DFT results

Task: estimate the HSE06 result for tetragonal MoRh₄ (No. 87).
Answer: DOS near EF (about ±0.2 eV) 0.839 states/eV per atom

Task: estimate the HSE06 result for a slab model of the (010) surface of Y₆N₅F (about 10 Å thick ({110} on the underlying cubic axes)).
Answer: DOS near EF (about ±0.2 eV) 0.194 states/eV per atom

Task: estimate the r2SCAN result for the (100) surface of PdAu4In (C2/m) (8.7 Å film) (remark: doubtful).
Answer: DOS near EF (about ±0.2 eV) 0.507 states/eV per atom

Task: estimate the r2SCAN result for the (101) surface of SrRuGa (P4/nmm) (11.3 Å film).
Answer: DOS near EF (about ±0.2 eV) 0.496 states/eV per atom

Q: What does PBEsol give for monoclinic Fe₂IrRh₆ (No. 12)?
A: The DOS near EF (about ±0.2 eV) is 1.218 states/eV per atom, the spin polarisation of the electronic states near the Fermi level is 20.70 % and the maximum local spin moment is 2.665 μ_B.

Q: What does HISS give for a slab model of the (101) surface of V₅W₄Ru (about 9 Å thick ({510} on the underlying cubic axes), with Nb for the outermost V)?
A: The DOS near EF (about ±0.2 eV) is 0.491 states/eV per atom.

Task: estimate the r2SCAN result for the (010) surface of CrCo5 (Cm) (6.2 Å film).
Answer: DOS near EF (about ±0.2 eV) 0.836 states/eV per atom

Q: What does PBEsol give for tetragonal GdPt₂Si₂ (No. 129)?
A: The DOS near EF (about ±0.2 eV) is 0.544 states/eV per atom, the spin polarisation of the electronic states near the Fermi level is -9.25 % and the maximum local spin moment is 6.998 μ_B.